Simulation summary

According to r²SCAN, Y5Ni2Ge (space group I4/mcm) has an electric field gradient Vzz at Ni of -4.05 ×10²¹ V/m², an electric field gradient asymmetry η at the nickel nucleus of 0.58, an unsigned quadrupole coupling constant (QCC) of Ni of 15.9 MHz, a highest nuclear quadrupole resonance frequency of nickel of 8.36 MHz, an electric field gradient Vzz at Ge of -1.53 ×10²¹ V/m² and an electric field gradient asymmetry η at the germanium nucleus of 0.00. At the r²SCAN level, Co1 Cr1 Ni1 Rh1 (space group No. 47) shows an electric field gradient Vzz at Rh of -3.35 ×10²¹ V/m² and an electric field gradient asymmetry η at the rhodium nucleus of 0.32. According to r²SCAN+rVV10, Ag1 Te3 Ti1 (space group No. 11) has an electric field gradient Vzz at Ag of 3.73 ×10²¹ V/m², an electric field gradient asymmetry η at the silver nucleus of 0.83, an electric field gradient Vzz at Ti of -1.28 ×10²¹ V/m², an electric field gradient asymmetry η at the titanium nucleus of 0.38, an unsigned quadrupole coupling constant (QCC) of Ti of 7.67 MHz and a highest nuclear quadrupole resonance frequency of titanium of 1.62 MHz. At the r²SCAN+rVV10 level, As1 Cd4 K1 P2 (space group No. 166) shows an electric field gradient Vzz at K of -0.88 ×10²¹ V/m², an electric field gradient asymmetry η at the potassium nucleus of 0.00, an unsigned quadrupole coupling constant (QCC) of K of 1.28 MHz, a highest nuclear quadrupole resonance frequency of potassium of 0.638 MHz, an electric field gradient Vzz at As of -3.77 ×10²¹ V/m² and an electric field gradient asymmetry η at the arsenic nucleus of 0.00. According to r²SCAN, C2 Hf6 N3 O1 (space group No. 12) has an electric field gradient Vzz at C of -0.20 ×10²¹ V/m², an electric field gradient asymmetry η at the carbon nucleus of 0.61, an electric field gradient Vzz at O of 0.73 ×10²¹ V/m², an electric field gradient asymmetry η at the oxygen nucleus of 0.48, an unsigned quadrupole coupling constant (QCC) of O of 0.451 MHz and a highest nuclear quadrupole resonance frequency of oxygen of 0.130 MHz. According to r²SCAN+U, F5 Sr1 W1 (space group No. 15) has an electric field gradient Vzz at Sr of -4.53 ×10²¹ V/m², an electric field gradient asymmetry η at the strontium nucleus of 0.74, an unsigned quadrupole coupling constant (QCC) of Sr of 33.4 MHz, a highest nuclear quadrupole resonance frequency of strontium of 5.31 MHz, an electric field gradient Vzz at W of -22.7 ×10²¹ V/m² and an electric field gradient asymmetry η at the tungsten nucleus of 0.99. At the r²SCAN+rVV10 level, Ge2 H4 Mg3 O9 (space group No. 157) shows an electric field gradient Vzz at Mg of 0.85 ×10²¹ V/m², an electric field gradient asymmetry η at the magnesium nucleus of 0.33, an unsigned quadrupole coupling constant (QCC) of Mg of 4.07 MHz, a highest nuclear quadrupole resonance frequency of magnesium of 1.20 MHz, an electric field gradient Vzz at Ge of -6.09 ×10²¹ V/m² and an electric field gradient asymmetry η at the germanium nucleus of 0.00. At the r²SCAN level, Al4 Ga2 La1 Ni1 (space group No. 123) shows an electric field gradient Vzz at La of 7.61 ×10²¹ V/m², an electric field gradient asymmetry η at the lanthanum nucleus of 0.00, an unsigned quadrupole coupling constant (QCC) of La of 37.9 MHz, a highest nuclear quadrupole resonance frequency of lanthanum of 8.12 MHz, an electric field gradient Vzz at Ni of -0.23 ×10²¹ V/m² and an electric field gradient asymmetry η at the nickel nucleus of 0.00. At the r²SCAN level, Ca1 In3 Ir1 (space group No. 62) shows an electric field gradient Vzz at Ca of 2.24 ×10²¹ V/m², an electric field gradient asymmetry η at the calcium nucleus of 0.63, an unsigned quadrupole coupling constant (QCC) of Ca of 2.21 MHz and a highest nuclear quadrupole resonance frequency of calcium of 0.454 MHz. At the r²SCAN level, Cu1 Hf1 Ti1 (space group No. 107) shows an electric field gradient Vzz at Hf of -4.67 ×10²¹ V/m², an electric field gradient asymmetry η at the hafnium nucleus of 0.00, an unsigned quadrupole coupling constant (QCC) of Hf of 381 MHz, a highest nuclear quadrupole resonance frequency of hafnium of 81.6 MHz, an electric field gradient Vzz at Ti of -0.02 ×10²¹ V/m² and an electric field gradient Vzz at Cu of -4.21 ×10²¹ V/m². According to r²SCAN, ScNi4Ga (space group Cmmm) has an electric field gradient Vzz at Sc of 4.59 ×10²¹ V/m², an electric field gradient asymmetry η at the scandium nucleus of 0.37, an unsigned quadrupole coupling constant (QCC) of Sc of 24.4 MHz, a highest nuclear quadrupole resonance frequency of scandium of 5.16 MHz, an electric field gradient Vzz at Ga of 8.30 ×10²¹ V/m² and an electric field gradient asymmetry η at the gallium nucleus of 0.96. According to r²SCAN+rVV10, Cu1 K1 Se2 Te1 Ti1 (space group No. 63) has an electric field gradient Vzz at Te of -8.75 ×10²¹ V/m², an electric field gradient asymmetry η at the tellurium nucleus of 0.73, an electric field gradient Vzz at Se of -6.22 ×10²¹ V/m² and an electric field gradient asymmetry η at the selenium nucleus of 0.84. According to r²SCAN, SrFeAuP (space group P4/nmm) has an electric field gradient Vzz at Sr of -6.08 ×10²¹ V/m², an electric field gradient asymmetry η at the strontium nucleus of 0.02, an unsigned quadrupole coupling constant (QCC) of Sr of 44.9 MHz, a highest nuclear quadrupole resonance frequency of strontium of 7.48 MHz, an electric field gradient Vzz at Fe of 0.82 ×10²¹ V/m² and an electric field gradient asymmetry η at the iron nucleus of 0.07. According to r²SCAN, Be1 K1 S3 Sc1 (space group No. 63) has an electric field gradient Vzz at K of -1.07 ×10²¹ V/m², an electric field gradient asymmetry η at the potassium nucleus of 0.71, an unsigned quadrupole coupling constant (QCC) of K of 1.56 MHz, a highest nuclear quadrupole resonance frequency of potassium of 0.841 MHz, an electric field gradient Vzz at Be of -0.32 ×10²¹ V/m² and an electric field gradient asymmetry η at the beryllium nucleus of 0.49. According to r²SCAN, Pd2 Sc2 Si1 (space group No. 15) has an electric field gradient Vzz at Sc of -2.20 ×10²¹ V/m², an electric field gradient asymmetry η at the scandium nucleus of 0.52, an unsigned quadrupole coupling constant (QCC) of Sc of 11.7 MHz, a highest nuclear quadrupole resonance frequency of scandium of 2.44 MHz, an electric field gradient Vzz at Pd of 12.4 ×10²¹ V/m² and an electric field gradient asymmetry η at the palladium nucleus of 0.53. According to r²SCAN, Al1 Ca2 Cu1 Ir1 (space group No. 44) has an electric field gradient Vzz at Ca of -3.52 ×10²¹ V/m², an electric field gradient asymmetry η at the calcium nucleus of 0.67, an unsigned quadrupole coupling constant (QCC) of Ca of 3.47 MHz, a highest nuclear quadrupole resonance frequency of calcium of 0.709 MHz, an electric field gradient Vzz at Cu of -8.33 ×10²¹ V/m² and an electric field gradient asymmetry η at the copper nucleus of 0.47. According to r²SCAN+U, Cr1 F6 Ga1 (space group No. 148) has an electric field gradient Vzz at Ga of -0.48 ×10²¹ V/m², an electric field gradient asymmetry η at the gallium nucleus of 0.00, an unsigned quadrupole coupling constant (QCC) of Ga of 1.97 MHz, a highest nuclear quadrupole resonance frequency of gallium of 0.984 MHz, an electric field gradient Vzz at Cr of -0.26 ×10²¹ V/m² and an electric field gradient asymmetry η at the chromium nucleus of 0.00. According to r²SCAN+rVV10, Te2 Tl1 Y1 (space group No. 166) has an electric field gradient Vzz at Tl of -3.22 ×10²¹ V/m², an electric field gradient asymmetry η at the thallium nucleus of 0.00, an electric field gradient Vzz at Y of -0.39 ×10²¹ V/m², an electric field gradient asymmetry η at the yttrium nucleus of 0.00, an electric field gradient Vzz at Te of 3.35 ×10²¹ V/m² and an electric field gradient asymmetry η at the tellurium nucleus of 0.00. According to r²SCAN+rVV10, Rb2PtTeS (space group Imm2) has an electric field gradient Vzz at Rb of 3.58 ×10²¹ V/m², an electric field gradient asymmetry η at the rubidium nucleus of 0.65, an unsigned quadrupole coupling constant (QCC) of Rb of 11.5 MHz, a highest nuclear quadrupole resonance frequency of rubidium of 6.16 MHz, an electric field gradient Vzz at Te of -35.6 ×10²¹ V/m² and an electric field gradient asymmetry η at the tellurium nucleus of 0.34. At the r²SCAN level, BaIr2Zn (space group R-3m) shows an electric field gradient Vzz at Ba of -18.2 ×10²¹ V/m², an electric field gradient asymmetry η at the barium nucleus of 0.00, an unsigned quadrupole coupling constant (QCC) of Ba of 104 MHz, a highest nuclear quadrupole resonance frequency of barium of 51.9 MHz, an electric field gradient Vzz at Zn of 11.9 ×10²¹ V/m² and an electric field gradient asymmetry η at the zinc nucleus of 0.00. According to r²SCAN+rVV10, Ce1 Cl5 H1 (space group No. 15) has an electric field gradient Vzz at Ce of -17.3 ×10²¹ V/m², an electric field gradient asymmetry η at the cerium nucleus of 0.50, an electric field gradient Vzz at H of 0.61 ×10²¹ V/m², an electric field gradient asymmetry η at the hydrogen nucleus of 0.08, an unsigned quadrupole coupling constant (QCC) of H of 0.042 MHz and a highest nuclear quadrupole resonance frequency of hydrogen of 0.032 MHz. According to r²SCAN+rVV10, Mn1 Na2 Sc1 Te4 (space group No. 10) has an electric field gradient Vzz at Mn of 0.70 ×10²¹ V/m², an electric field gradient asymmetry η at the manganese nucleus of 0.15, an unsigned quadrupole coupling constant (QCC) of Mn of 5.56 MHz, a highest nuclear quadrupole resonance frequency of manganese of 1.66 MHz, an electric field gradient Vzz at Sc of 0.53 ×10²¹ V/m² and an electric field gradient asymmetry η at the scandium nucleus of 0.50. According to r²SCAN, Li2SiSeS2 (space group Cmc21) has an electric field gradient Vzz at Se of -32.0 ×10²¹ V/m², an electric field gradient asymmetry η at the selenium nucleus of 0.71, an electric field gradient Vzz at S of 12.5 ×10²¹ V/m², an electric field gradient asymmetry η at the sulfur nucleus of 0.05, an unsigned quadrupole coupling constant (QCC) of S of 20.9 MHz and a highest nuclear quadrupole resonance frequency of sulfur of 10.5 MHz. According to r²SCAN, Bi14CrO24 (space group P1) has an electric field gradient Vzz at Cr of 0.98 ×10²¹ V/m², an electric field gradient asymmetry η at the chromium nucleus of 0.67, an unsigned quadrupole coupling constant (QCC) of Cr of 3.54 MHz and a highest nuclear quadrupole resonance frequency of chromium of 1.90 MHz. At the r²SCAN+U+rVV10 level, sanguite (KCuCl3) shows an electric field gradient Vzz at K of -1.23 ×10²¹ V/m², an electric field gradient asymmetry η at the potassium nucleus of 0.69, an unsigned quadrupole coupling constant (QCC) of K of 1.80 MHz, a highest nuclear quadrupole resonance frequency of potassium of 0.967 MHz, an electric field gradient Vzz at Cu of -11.6 ×10²¹ V/m² and an electric field gradient asymmetry η at the copper nucleus of 0.01. At the r²SCAN level, argyrodite-type Ag7TaS6 (space group No. 7) shows an electric field gradient Vzz at Ta of -10.1 ×10²¹ V/m², an electric field gradient asymmetry η at the tantalum nucleus of 0.61, an unsigned quadrupole coupling constant (QCC) of Ta of 774 MHz and a highest nuclear quadrupole resonance frequency of tantalum of 159 MHz. According to r²SCAN+U, MnFeSi2O6 (space group C2/c) has an electric field gradient Vzz at Si of -2.59 ×10²¹ V/m² and an electric field gradient asymmetry η at the silicon nucleus of 0.23. At the r²SCAN level, Pt4 Si12 Sr1 (space group No. 204) shows an electric field gradient Vzz at Sr of 0.00 ×10²¹ V/m², an electric field gradient Vzz at Si of 1.83 ×10²¹ V/m² and an electric field gradient asymmetry η at the silicon nucleus of 0.86. According to r²SCAN, C1 In1 Mn1 Y2 (space group No. 123) has an electric field gradient Vzz at Y of -15.6 ×10²¹ V/m², an electric field gradient asymmetry η at the yttrium nucleus of 0.17, an electric field gradient Vzz at Mn of -14.6 ×10²¹ V/m², an electric field gradient asymmetry η at the manganese nucleus of 0.00, an unsigned quadrupole coupling constant (QCC) of Mn of 116 MHz and a highest nuclear quadrupole resonance frequency of manganese of 34.9 MHz. According to r²SCAN, Al1 La2 O6 Sc1 (space group No. 14) has an electric field gradient Vzz at La of -11.1 ×10²¹ V/m², an electric field gradient asymmetry η at the lanthanum nucleus of 0.16, an unsigned quadrupole coupling constant (QCC) of La of 55.3 MHz, a highest nuclear quadrupole resonance frequency of lanthanum of 11.8 MHz, an electric field gradient Vzz at Sc of -0.61 ×10²¹ V/m² and an electric field gradient asymmetry η at the scandium nucleus of 0.40. At the r²SCAN level, Co1 Pd1 Rh1 (space group No. 63) shows an electric field gradient Vzz at Pd of 2.00 ×10²¹ V/m², an electric field gradient asymmetry η at the palladium nucleus of 0.22, an unsigned quadrupole coupling constant (QCC) of Pd of 31.9 MHz and a highest nuclear quadrupole resonance frequency of palladium of 9.47 MHz. According to r²SCAN, HfCuGaAl (space group Pmmm) has an electric field gradient Vzz at Al of 2.84 ×10²¹ V/m², an electric field gradient asymmetry η at the aluminum nucleus of 0.39, an unsigned quadrupole coupling constant (QCC) of Al of 10.1 MHz and a highest nuclear quadrupole resonance frequency of aluminum of 2.94 MHz.